Formula  Space group  Case  Functional  Remark  Result
AlB2-type HfB₂  P6/mmm, #191  substitutional Mg on the Hf site, 25% Mg-doped  DFT-r2SCAN  -  D(E) averaged from about 0.4 eV below to about 0.4 eV above EF 0.136 states/eV per atom
CsI  Fm-3m  (110) surface, 5.4 Å film  SCAN  doubtful: it includes the strain energy of another functional's geometry  surface energy σ 0.2 J/m²